sphalerite-type AlN with Be and Ti occupying 4.17% and 4.17% of the cation sublattice, respectively, stress-free, one quasi-random Al44Be2Ti2N48 cell / HSE06 on r²SCAN+rVV10 geometries (remark: not checked against measurements) / total energy difference with respect to the wurtzite phase: 61.9 meV per formula unit
amorphous Ga-Zn-O with Ga:Zn = 5:1, Ga atom (bonded to 4 O; 3.27 Å from the defect) at an O vacancy with one H 2.1 Å away (charge -1; as H on metal; the missing O was bonded to 3 Ga; the metals nearest to the vacant site are Ga at 1.5 Å, Ga at 1.7 Å, Ga at 2.5 Å, Ga at 3.5 Å and Zn at 3.5 Å) / LAK on r²SCAN geometries (remark: such values missed their lab check; a learned potential made the glass; metals trap two of the electrons) / C_Q(⁷¹Ga): 23.0 MHz